Computed values

With rev-vdW-DF2, we obtain for the reaction Ni(CH3CH(CH3)NC(CH3)NC(CH3)CH3)(iPr-amd)* → Ni(iPr-amd)* + CH3CH(CH3)NC(CH3)NC(CH3)CH3* on Ni-terminated δ-Ni2Si(100) (axes b < a < c) (iPr-amd: N,N'-diisopropylacetamidinate) (remark: this method puts whole depositions too far uphill) a surface reaction energy ΔE, each adsorbate in its own cell of -0.89 eV.
Calculations on a Ge$_\text{Ti}$ center in anatase TiO$_{2}$ (I4$_{1}$/amd, No. 141) (defect charge of 0) with DFT (r2SCAN) yield a mean QTAIM charge q(O) of 6 atoms 1.9 Å from the centre of the defect of -1.21 e, a mean QTAIM charge q(Ti) of 2 atoms 3.0 Å from the centre of the defect of 2.34 e, a mean QTAIM charge q(Ti) of 2 atoms 3.1 Å from the centre of the defect of 2.34 e, a mean QTAIM charge q(Ti) of 4 atoms 3.7 Å from the centre of the defect of 2.34 e, a Bader charge of one O atom 3.9 Å from the defect center of -1.17 e and a mean QTAIM charge q(O) of 4 atoms 4.2 Å from the centre of the defect of -1.17 e.
With ωB97M-V/SMD//B3LYP-D4, we obtain for the fourth transition state in the aqueous cleavage of the Si-N bond of Si(NH2)2F-NHSiH3 (a cluster model of silicon nitride) by HF with H3O⁺ (3 further explicit waters, etchant at 1 mol/L, its parts already together, associative path; at this point: 2 H transfers) a Wiberg bond index of the Si–N bond to the leaving group of 0.59, an IAO charge on the central Si atom of 1.84 e and an intrinsic atomic orbital (IAO) charge of the departing nitrogen of -1.13 e.
Calculations on substitutional Y on the Ga site at the 180° domain wall lying in the (10$\bar{1}$0) plane of wurtzite GaN (zigzag inversion domain boundary (IDB*), charge state q = 0, one defect per 99 Å² of wall, planar wall motion) with HSE06 on r²SCAN+rVV10 geometries (remark: not checked against measurements) yield an energy barrier for the DW to step through the point defect, easy direction of motion of 3.364 eV, an energy barrier for the DW to step through the point defect, hard direction of motion of 3.580 eV, a highest overall energy barrier for domain-wall motion past the defect in the easier direction of 3.566 eV, an overall barrier to wall passage through the defect, higher-barrier direction of 3.587 eV and an energy barrier for moving the defect-free domain wall over the same wall area of 3.425 eV.
With RPBE//rev-vdW-DF2, we obtain for the reaction (MeCp)* → cyclo[C(CH2)CHCHCHCH]* + H* on Sc/Si-terminated ScSi(010) (axes c < a < b) (remark: not checked against measurements) a surface reaction energy ΔE, each adsorbate in its own cell of 0.07 eV.
Calculations on monoclinic (P21/c) Hf0.5Zr0.5O2 with Gd on 6.25% of the cation sites and compensating vacancies on 1.56% of the O sites (clamped to the polar phase's (111) plane at +2% biaxial strain, in its own lowest orientation, one quasi-random Hf15Zr15Gd2O63 cell) with HSE06 on r²SCAN+rVV10 geometries (remark: not checked against measurements; 4f levels left out) yield a computed band-gap energy (counting any defect levels) of 5.2 eV.
With PBE0-D3(BJ)//ωB97X-D3(BJ), we obtain for the gas-phase dissociation As(NMe2)2 → As(NMe2) + NMe2 (remark: not checked against measurements; a ground state's spin is unsure) a bond dissociation energy (BDE) at 0 K of 2.26 eV.
With hybrid DFT (HSE06), we obtain for Mg migration by the interstitial mechanism in cubic Y2O3 (Ia-3) (path: the lowest for long-range travel, charge +2) (remark: a rival form or path lies close; not checked against measurements) an activation volume for migration (positive when the barrier increases with pressure) of -0.4 Å^3, a dE_m/dε for in-plane biaxial strain, (001) plane (ε > 0 in tension, min. over orientations) of -24 meV/%, a maximum ∂E$_{m}$/∂ε$_{biax}$ over orientations, (001) plane, tensile strain positive of 28 meV/%, a lowest (signed) strain coefficient of the migration energy among orientations, under uniaxial tension along [110] of -53 meV/% and a max. dE_m/dε over orientations (uniaxial stress ∥ [110], tensile ε > 0) of 68 meV/%.
Calculations on the unimolecular decomposition CoClBr$_{2}$⁻ → Cl + CoBr$_{2}$⁻ in vacuum with ωB97M-V//ωB97X-D3(BJ) (remark: not checked against measurements) yield a dissociation energy D_0 of 3.63 eV.
With DFT (r2SCAN), we obtain for threefold-coordinated Ge atom bonded to two Ge and one O, close to the Al$_{2}$O$_{3}$/Ge(001) interface (0.8 Å below the upper Al$_{2}$O$_{3}$/Ge(001) interface (interface 1), in the Ge) (remark: one site in one model; one charge is only metastable; the same calculation in HSE06 failed its lab check on Si and SiC) a (0/-1) charge transition level above the Ge VBM of -0.10 eV.
Calculations on the reaction C2H2(g) → C2H2* (addition to dangling bonds; one C atom bonds to each site) at two neighbouring atoms of a step's edge (bare Si and bare Si) on otherwise H-terminated 4H-SiC(000$\bar{1}$) with bilayer steps (surface supercell of 2.62 nm²) with transition-state theory on HSE06-D3(BJ)//r²SCAN+rVV10 (remark: r2SCAN+rVV10 missed its lab check on barriers; a spin crossing wasn't calculated; a structure isn't fully relaxed; its electronic state is in doubt) yield a common logarithm of the barrier-crossing frequency per free site, in s⁻¹, from the gas at 1 Torr and 1100 °C of 4.6, a common logarithm of the barrier-crossing frequency per free site, in s⁻¹, from the gas at 1 Torr and 1350 °C of 4.6 and a common logarithm of the barrier-crossing frequency per free site, in s⁻¹, from the gas at 1 Torr and 1600 °C of 4.6.
With DFT-PBEsol, we obtain for interstitial O at the Σ7 (321)[-111] symmetric tilt grain boundary in CsCl-type RuAl (areal solute density 1/1.00 nm⁻²) (remark: not checked against measurements) a ground-state-site segregation energy from an interstitial site in bulk RuAl (negative if energetically favourable) of -1.02 eV.
With r²SCAN+rVV10, we obtain for the reaction Ru(chd)(CO)3 → Ru(chd)(CO)2* + CO* (Ru(chd)(CO)3 = tricarbonyl(1,3-cyclohexadiene)ruthenium) on bare Ru(0001) (1.01 nm² cell) a Bader atomic charge of the C atom taking part in the reaction, at the transition state of 0.70 e.
With hybrid DFT (HSE06), we obtain for (In, Ta) co-doped monoclinic HfO$_{2}$ (P21/c) with 6.25% In and 6.25% Ta on the cation sites (fully relaxed Hf$_{28}$In$_{2}$Ta$_{2}$O$_{64}$ supercell, one special quasi-random structure) (remark: not checked against measurements) a mean optical dielectric constant of 4.31.
Calculations on the step in which adsorbed CHCHO and adsorbed O react to give adsorbed CHCO and adsorbed OH on Rh(211) with RPBE//rev-vdW-DF2 yield a transition-state energy relative to the separately adsorbed reactants of 1.81 eV.
With r²SCAN on r²SCAN+rVV10 geometries, we obtain for a Cl atom (bonded to O of the surface) of reacted Cl2 (split into Cl (on O) and Cl (on Hf)) on pristine monoclinic HfO$_{2}$($\bar{1}$11) (areal coverage of 0.76 per square nanometer) (remark: other products may be lower) an atoms-in-molecules (AIM) charge on Cl in the ground state of 0.17 e.
Calculations on the gas-phase ion-pair formation e⁻ + nPrOH → CH3CH2CHOH⁺ + H⁻ + e⁻ (parent molecule: 1-propanol) with B2GP-PLYP-D3(BJ)//ωB97X-D3(BJ) (remark: not checked against measurements) yield a thermochemical threshold E$_{th}$(0 K) of 9.92 eV.
With HISS + one-dimensional multiphonon theory with HSE06 coupling, we obtain for a Ga$_\text{P}$ center in ZB InP (spin state with total moment 3 μB for defect charge +1 and 2 μB for defect charge 0) (remark: the same atoms are lower as another defect; the spin is unsure; from an extrapolated curve; other routes probably dominate; such values missed their lab check badly, and real capture can be far faster) a σ$_{n}$(T = 300 K) for direct multiphonon capture of an electron at a defect of charge +1 of 9.5e-22 cm².
Calculations on an unsupported 0.18-nm-thick nanosheet with (010) faces, made of platinum silicide (PtSi) (Pnma, No. 62) (1-atomic-layer slab, [100] transport direction, 300 K) with DFT (r2SCAN) (remark: not checked against measurements; as cut, the layer is separate chains rather than a bonded sheet; partly reconstructed from the ideal cut; very sensitive to the Fermi level) yield a ballistic electrical conductance per unit width with a rigid -0.2 eV shift of the Fermi level of 1.48 G₀/nm, a ballistic electrical conductance per unit width with a rigid -0.1 eV shift of the Fermi level of 1.02 G₀/nm, a ballistic electrical conductance per unit width with a rigid +0.1 eV shift of the Fermi level of 0.497 G₀/nm and a ballistic electrical conductance per unit width with a rigid +0.2 eV shift of the Fermi level of 0.745 G₀/nm.
Calculations on bis(ethylcyclopentadienyl)ruthenium adsorbed on a full inhibitor layer of butanethiol (bound by BuSH + OH* → C4H9S* + H2O; 3.0 per nm²), less one molecule per cell, on hydroxylated m-ZrO$_{2}$($\bar{1}$11) with 4.5 × 10¹⁴ bridging OH/cm² (1.33 nm² slab cell, gas phase at 10 Pa) with transition-state theory on rev-vdW-DF2//r²SCAN+rVV10 (remark: not checked against measurements; with estimated vibrations) yield a log10 θ$_{mol}$,eq (fractional, non-reactive) at 250 °C of -5.9.
Calculations on Ta,N-codoped t-HfO$_{2}$ (P42/nmc) with 6.25% Ta on the cation sublattice and 3.12% N on the anion sublattice (fully relaxed Hf$_{30}$Ta$_{2}$O$_{62}$N$_{2}$ supercell, one special quasi-random structure) with r²SCAN+rVV10 (remark: this method missed its lab check; the tetragonal cell is distorted, and is tetragonal only on average) yield a mean static relative permittivity at constant strain of 36.4, a smallest eigenvalue of the static ε$_{r}$ tensor at zero strain change of 19.1, an intermediate principal static κ at fixed strain of 39.4 and a largest principal static dielectric constant at fixed strain of 50.6.
Calculations on NH adsorbed on Mo(111) (A = 1.2 nm²) with RPBE//rev-vdW-DF2 (remark: the surface itself rearranges) yield an adsorbate formation energy averaged over the layer, 9.2 nm⁻², with chemical potentials set by NH$_{3}$(g) and H$_{2}$(g) of -0.31 eV, an adsorbate formation energy averaged over the layer, 11.6 nm⁻², with chemical potentials set by NH$_{3}$(g) and H$_{2}$(g) of -0.20 eV, an adsorbate formation energy averaged over the layer, 12.5 nm⁻², with chemical potentials set by NH$_{3}$(g) and H$_{2}$(g) of -0.10 eV, an adsorbate formation energy averaged over the layer, 17.5 nm⁻², with chemical potentials set by NH$_{3}$(g) and H$_{2}$(g) of 0.28 eV and an adsorbate formation energy averaged over the layer, 19.1 nm⁻², with chemical potentials set by NH$_{3}$(g) and H$_{2}$(g) of 0.41 eV.
Calculations on gaseous Mo(NtBu)(NMe2) (name: (tert-butylimido)(dimethylamido)molybdenum) with ωB97M-V//ωB97X-D3(BJ) (remark: the doublet is spin-contaminated, so the true gap may differ much) yield a ΔE$_{elec}$ (doublet − quartet) of 0.53 eV.
With r²SCAN+rVV10, we obtain for the etch step (*Ge)SiH3 → *GeH + SiH2(g) (SiH2 leaving; once the site has reacted with 2 H2) on (100) surface of Si$_{0.5}$Ge$_{0.5}$ in the 2×1 reconstruction with one H at each end of every dimer (site: Si, initial bonds (Å): H 1.48, H 1.48, H 1.49, Ge 2.39, bonds broken: 1.48 and 2.39 Å, cell area: 1.22 nm²) (remark: its k-points omit Γ, so the gap may be too wide; may include the relief of strain in an etched pit; one random arrangement of the alloy) an E$_{HOMO}$ of the reacted slab (E$_{vac}$ = 0, any gas product removed) of -5.09 eV and a position of the slab's lowest empty electronic level after the step and loss of any gaseous product (vacuum level set to zero) of -3.28 eV.
With PBE0-D3(BJ)//ωB97X-D3(BJ), we obtain for the electron-induced dipolar dissociation of gaseous TeBr$_{3}$ into Br⁻ and TeBr$_{2}$⁺ (remark: not checked against measurements) a thermochemical threshold E$_{th}$(0 K) of 6.49 eV.
Calculations on the reaction In-O + HF → In-F + H-O of one molecule with one In-O bond in glassy In$_{2}$O$_{3}$ (scission of a representative 2.14 Å bond, with 6 O around the attacked indium and 3 In around the leaving oxygen, whose other bonds lie 100° and 118° from it) with PBE0-D3(BJ) on r²SCAN+rVV10 geometries (remark: the same calculation in r2SCAN+rVV10 missed its lab check on reaction energies; a learned potential made the glass; other bonds change too; the search is unsure in glasses with a metal; the molecule falls apart with no barrier; the attacked bond doesn't fully break) yield a ΔE$_{rxn}$ (vs. free molecule + empty glass, negative = favourable) of 0.12 eV.
With DFT (r2SCAN), we obtain for a-Ga-Zn-O (Ga:Zn = 1:1) containing an H_i defect (q = -1, H attached to an O that binds Zn at 1.99 Å, 2.01 Å and 2.18 Å, with the second-nearest O 1.64 Å from H) (remark: a learned potential made the glass; this method's wavenumbers just missed their lab check) a calculated harmonic O-H stretch frequency of 3158 1/cm, an O–H bond length of 0.992 Å and a Bader charge of the hydrogen atom of 0.61 e.
Calculations on the isolated neutral Rb–Cd diatomic system (lowest electronic state obtained, classical binary collision, repulsive part of the potential only, energy in the centre-of-mass frame) with scalar-relativistic MP2 (remark: not checked against measurements) yield an elastic momentum-transfer cross section Q$_{m}$ at 100 eV of 5.02 Å², an elastic momentum-transfer cross section Q$_{m}$ at 300 eV of 3.13 Å², an elastic momentum-transfer cross section Q$_{m}$ at 1000 eV of 1.77 Å² and an elastic momentum-transfer cross section Q$_{m}$ at 3000 eV of 0.925 Å².
With r²SCAN on r²SCAN+rVV10 geometries, we obtain for an O atom (in a molecule with no bond to the surface; bonded to H and C; accepting an H bond from O, donating an H bond to O) of intact adsorbed hexafluoroacetylacetone (enol) on α-cristobalite SiO2(101) with 4.9 single silanols per nm² (coverage 0.61 per nm²) an atoms-in-molecules (AIM) charge on O in the ground state of -1.24 e, a Bader atomic charge q(O) in the core-hole final state, hole charge counted of -0.94 e and an increase in the adsorbate's Bader electron population with the core hole (an overestimate of the charge transfer) of 0.07.
Calculations on gaseous SF2 (name: sulfur difluoride) with binary-encounter-Bethe (BEB) theory on Hartree-Fock orbitals with an ωB97M-V threshold (remark: not checked against measurements) yield a 100 eV total electron ionisation (EI) cross-section of 4.86 Å², a 200 eV total electron ionisation (EI) cross-section of 4.26 Å², a 500 eV total electron ionisation (EI) cross-section of 2.72 Å² and a 1000 eV total electron ionisation (EI) cross-section of 1.71 Å².
With ωB97X-D3(BJ), we obtain for the gas-phase silylation AlH(CH3)2 + SiH4 → AlH(SiH3)(CH3) + CH4 a length of the reacting Al–C bond in the first reactant of 1.95 Å, a BO_Mayer(Al–C) of the reacting bond in reactant 1 of 1.06, a Hirshfeld charge of Al in the first reactant of 0.55 e, a d(H–Si) of the reacting bond in the second reactant of 1.48 Å and a second-reactant Mayer bond order for the H–Si bond that undergoes reaction of 0.96.
Calculations on Si occupying Al sites at the coincidence-lattice interface of Al$_{3}$Sc(111) against Ta-terminated TaN(0001) (WC structure) (area per solute 0.87 nm², supercell with 1:4 surface cells, rotation angle 0°, in-plane strains in TaN of -1.6% and -1.6%) with DFT (r2SCAN) (remark: this method missed its lab check; an idealized interface, with no sites tried inside the TaN; the host has moments that may be an artifact; the conductor would break within itself first) yield a change in Griffith work of interfacial separation per solute atom (Rice-Wang, negative if embrittling), solute on the Al$_{3}$Sc fracture surface of -0.23 eV and a ΔW$_{sep}$ (solute on the Al$_{3}$Sc fracture surface) of -0.04 J/m2.